compound, space group, functional, remark, heat of formation [eV per atom]
Ni3Cu, P4/mmm, vdW-DF, doubtful: it includes the strain energy of another functional's geometry, 0.07
RbAcTe2, P6_3/mmc, PBEsol+SOC, doubtful: it includes the strain energy of another functional's geometry, -1.42
Ge2S3Se, Cm, PET-OMAD-S+D3(BJ) (machine-learned potential), doubtful: it relaxed to a cell whose proportions differ from the given one's by over 8%, -0.33
GeSi7C8, F-43m, vdW-DF2, -, -0.17
Sn2O3, P2_1/c, mBEEF, doubtful: it includes the strain energy of another functional's geometry, -1.56
PtCuAl2, I4/mmm, r2SCAN, -, -0.69
Hf6MoWCo4, I4/mmm, r2SCAN, -, -0.15
Sr3ZnMg3Si2, P-62m, MACE-MPA-0 (machine-learned potential), -, -0.29
Mg2ZnIn, Cmmm, PBEsol, -, -0.05
In5P3Sb2, Imm2, r2SCAN+D3(BJ)-ATM, doubtful: it includes the strain energy of another functional's geometry, -0.27
Sc2GeS, R-3m, r2SCAN+SOC, -, -1.55
MnNb2O6, C2/m, r2SCAN, -, -2.71
NbNiCuAl, F-43m, mBEEF, -, -0.35
InAl3As3P, Pm, HSE06, -, -0.55
BaAu2GeSe4, I222, optB88-vdW, doubtful: it includes the strain energy of another functional's geometry, -0.68
LaOs2Al2B, P4/mmm, MACE-MPA-0 (machine-learned potential), -, -0.55